Calculated properties

We ran DFT-r2SCAN on NaBa4CrO6 (Cmcm) and found that its largest spin moment on one atom is 2.690 μB.